Relaxed structures from a DFT study of the reaction GeH3SiH3(g) → GeH3* + SiH3* (dissociative adsorption; the two halves go to facing atoms of two dimer rows) at whichever two nearby dimer atoms give the lowest path (bare Ge and bare Ge) on clean Ge(001)-2×1

They can include metastable forms and reference structures, such as a clean host or a free molecule. Learned potentials proposed many of the starting structures, and made any amorphous part.

A slab (Ge113H38Si), relaxed in r2SCAN+rVV10 with the first 64 atoms held:
152
Lattice="16.001 0 0 0 16.001 0 0 0 27.5" pbc="T T F"
H 2 0.829 6
H 6 0.829 6
H 10.001 0.829 6
H 14.001 0.829 6
H 2 3.171 6
H 6 3.171 6
H 10.001 3.171 6
H 14.001 3.171 6
H 2 4.829 6
H 6 4.829 6
H 10.001 4.829 6
H 14.001 4.829 6
H 2 7.171 6
H 6 7.171 6
H 10.001 7.171 6
H 14.001 7.171 6
H 2 8.83 6
H 6 8.83 6
H 10.001 8.83 6
H 14.001 8.83 6
H 2 11.172 6
H 6 11.172 6
H 10.001 11.172 6
H 14.001 11.172 6
H 2 12.83 6
H 6 12.83 6
H 10.001 12.83 6
H 14.001 12.83 6
H 2 15.172 6
H 6 15.172 6
H 10.001 15.172 6
H 14.001 15.172 6
Ge 2 2 7
Ge 6 2 7
Ge 10.001 2 7
Ge 14.001 2 7
Ge 2 6 7
Ge 6 6 7
Ge 10.001 6 7
Ge 14.001 6 7
Ge 2 10.001 7
Ge 6 10.001 7
Ge 10.001 10.001 7
Ge 14.001 10.001 7
Ge 2 14.001 7
Ge 6 14.001 7
Ge 10.001 14.001 7
Ge 14.001 14.001 7
Ge 0 2 8.414
Ge 4 2 8.414
Ge 8.001 2 8.414
Ge 12.001 2 8.414
Ge 0 6 8.414
Ge 4 6 8.414
Ge 8.001 6 8.414
Ge 12.001 6 8.414
Ge 0 10.001 8.414
Ge 4 10.001 8.414
Ge 8.001 10.001 8.414
Ge 12.001 10.001 8.414
Ge 0 14.001 8.414
Ge 4 14.001 8.414
Ge 8.001 14.001 8.414
Ge 12.001 14.001 8.414
Ge 4.051 0.003 9.817
Ge 7.98 0.002 9.818
Ge 15.982 0.001 9.822
Ge 4.02 4.001 9.832
Ge 7.946 4 9.831
Ge 12.012 3.996 9.827
Ge 15.938 4.001 9.824
Ge 4.054 7.997 9.82
Ge 7.981 8 9.823
Ge 12.048 8.006 9.835
Ge 15.98 8 9.825
Ge 4.014 12 9.823
Ge 7.959 12 9.822
Ge 12.038 12.002 9.813
Ge 15.943 12 9.823
Ge 12.057 15.998 9.826
Ge 2.025 0.003 11.143
Ge 10.015 0.007 11.144
Ge 1.968 4.003 11.145
Ge 2.028 7.998 11.144
Ge 1.973 11.998 11.148
Ge 10.003 11.988 11.131
Ge 9.976 4.009 11.162
Ge 10.006 7.991 11.165
Ge 6.019 0.018 11.312
Ge 14.028 0.002 11.33
Ge 5.981 4.015 11.342
Ge 13.97 4.005 11.328
Ge 6.019 7.976 11.32
Ge 14.026 7.998 11.33
Ge 5.986 11.992 11.313
Ge 13.981 11.997 11.334
Ge 2 2.001 12.533
Ge 10.013 1.996 12.548
Ge 1.999 6.001 12.54
Ge 2.001 9.997 12.538
Ge 10.068 10.017 12.535
Ge 2.003 14.003 12.529
Ge 10.078 13.988 12.499
Ge 9.979 5.994 12.555
Ge 5.959 14.006 12.745
Ge 5.997 2.004 12.792
Ge 14.003 2.004 12.788
Ge 6.03 6.005 12.829
Ge 13.978 5.999 12.793
Ge 5.974 9.988 12.762
Ge 13.989 9.991 12.794
Ge 14.008 14.007 12.788
Ge 8.068 14.036 14.043
Ge 3.91 1.877 14.129
Ge 11.925 1.895 14.142
Ge 0.086 2.131 14.128
Ge 8.08 2.171 14.141
Ge 0.072 5.868 14.122
Ge 3.918 6.135 14.132
Ge 11.901 6.173 14.139
Ge 11.913 9.85 14.139
Ge 3.912 9.858 14.139
Ge 8.08 9.858 14.057
Ge 0.079 10.125 14.12
Ge 0.093 13.872 14.124
Ge 3.906 14.135 14.132
Ge 11.92 14.11 14.114
Ge 8.137 5.941 14.152
Ge 0.987 0.002 14.916
Ge 9.088 0.088 14.917
Ge 3.011 4.009 14.915
Ge 11.008 4.033 14.907
Ge 0.971 7.994 14.91
Ge 8.955 11.95 14.9
Ge 3.019 11.995 14.912
Ge 11.431 11.99 15.274
Ge 8.875 7.949 15.393
Ge 3.381 0.008 15.747
Ge 0.62 4.003 15.739
Ge 8.629 4.036 15.73
Ge 0.627 11.996 15.732
Ge 11.456 15.989 15.734
Ge 3.36 7.992 15.753
Ge 11.421 8.013 15.802
H 6.226 8.256 17.209
Si 7.695 8.217 17.443
Ge 11.904 12.01 17.661
H 12.802 10.823 17.987
H 12.628 13.307 18.007
H 8.106 9.508 18.06
H 8.003 7.114 18.39
H 10.627 11.915 18.49

A slab (Ge113H38Si), relaxed in r2SCAN+rVV10 with the first 64 atoms held:
152
Lattice="16.001 0 0 0 16.001 0 0 0 27.5" pbc="T T F"
H 2 0.829 6
H 6 0.829 6
H 10.001 0.829 6
H 14.001 0.829 6
H 2 3.171 6
H 6 3.171 6
H 10.001 3.171 6
H 14.001 3.171 6
H 2 4.829 6
H 6 4.829 6
H 10.001 4.829 6
H 14.001 4.829 6
H 2 7.171 6
H 6 7.171 6
H 10.001 7.171 6
H 14.001 7.171 6
H 2 8.83 6
H 6 8.83 6
H 10.001 8.83 6
H 14.001 8.83 6
H 2 11.172 6
H 6 11.172 6
H 10.001 11.172 6
H 14.001 11.172 6
H 2 12.83 6
H 6 12.83 6
H 10.001 12.83 6
H 14.001 12.83 6
H 2 15.172 6
H 6 15.172 6
H 10.001 15.172 6
H 14.001 15.172 6
Ge 2 2 7
Ge 6 2 7
Ge 10.001 2 7
Ge 14.001 2 7
Ge 2 6 7
Ge 6 6 7
Ge 10.001 6 7
Ge 14.001 6 7
Ge 2 10.001 7
Ge 6 10.001 7
Ge 10.001 10.001 7
Ge 14.001 10.001 7
Ge 2 14.001 7
Ge 6 14.001 7
Ge 10.001 14.001 7
Ge 14.001 14.001 7
Ge 0 2 8.414
Ge 4 2 8.414
Ge 8.001 2 8.414
Ge 12.001 2 8.414
Ge 0 6 8.414
Ge 4 6 8.414
Ge 8.001 6 8.414
Ge 12.001 6 8.414
Ge 0 10.001 8.414
Ge 4 10.001 8.414
Ge 8.001 10.001 8.414
Ge 12.001 10.001 8.414
Ge 0 14.001 8.414
Ge 4 14.001 8.414
Ge 8.001 14.001 8.414
Ge 12.001 14.001 8.414
Ge 4.064 0 9.824
Ge 7.99 0 9.827
Ge 12.061 0 9.825
Ge 15.987 0 9.827
Ge 4.018 4.001 9.827
Ge 7.94 3.999 9.824
Ge 12.014 3.997 9.82
Ge 15.943 3.999 9.822
Ge 4.065 8 9.826
Ge 7.979 8.001 9.821
Ge 12.05 8 9.82
Ge 15.991 8.001 9.826
Ge 4.018 12 9.827
Ge 7.94 12.003 9.824
Ge 12.015 12.004 9.82
Ge 15.943 12.002 9.822
Ge 2.032 -0.001 11.145
Ge 1.971 4.001 11.147
Ge 9.975 3.997 11.141
Ge 10.02 8 11.141
Ge 1.972 11.999 11.146
Ge 9.976 12.003 11.139
Ge 10.035 0 11.155
Ge 2.034 8.001 11.15
Ge 6.031 0 11.331
Ge 14.027 0 11.333
Ge 5.975 4.008 11.336
Ge 13.972 3.994 11.321
Ge 6.028 8.001 11.337
Ge 14.022 8.001 11.315
Ge 5.974 11.995 11.336
Ge 13.973 12.009 11.321
Ge 1.999 1.999 12.535
Ge 9.996 2.003 12.542
Ge 2 5.999 12.539
Ge 9.958 5.993 12.505
Ge 2 10.002 12.542
Ge 9.958 10.009 12.504
Ge 2 13.999 12.534
Ge 9.996 13.995 12.539
Ge 5.998 2.002 12.79
Ge 13.998 2.002 12.794
Ge 6.017 6.002 12.807
Ge 14.013 6 12.77
Ge 6.016 10 12.805
Ge 14.014 10.003 12.768
Ge 5.998 14 12.791
Ge 13.999 14 12.796
Ge 11.895 9.975 14.05
Ge 3.912 1.874 14.129
Ge 11.912 1.864 14.139
Ge 0.085 2.128 14.13
Ge 8.08 2.132 14.136
Ge 0.084 5.869 14.133
Ge 8.124 5.915 14.119
Ge 11.895 6.029 14.053
Ge 3.918 6.132 14.131
Ge 3.92 9.872 14.132
Ge 0.083 10.131 14.134
Ge 8.123 10.087 14.117
Ge 0.088 13.869 14.13
Ge 8.083 13.87 14.134
Ge 3.911 14.129 14.13
Ge 11.911 14.14 14.138
Ge 0.986 -0.001 14.916
Ge 8.981 0.001 14.917
Ge 3.015 4.005 14.918
Ge 10.955 3.959 14.938
Ge 0.978 8 14.918
Ge 3.015 11.999 14.919
Ge 10.958 12.045 14.938
Ge 8.672 8.003 15.315
Ge 11.178 8.003 15.335
Ge 3.376 0.001 15.741
Ge 11.374 0.001 15.748
Ge 0.621 3.998 15.745
Ge 8.574 4.023 15.731
Ge 3.369 8.002 15.745
Ge 0.621 12.002 15.748
Ge 8.574 11.979 15.732
H 13.79 7.896 17.244
Ge 12.284 8.021 17.485
Si 7.924 8.005 17.572
H 6.439 8.057 17.584
H 12.015 9.332 18.22
H 8.374 6.772 18.266
H 11.825 6.849 18.347
H 8.459 9.189 18.293
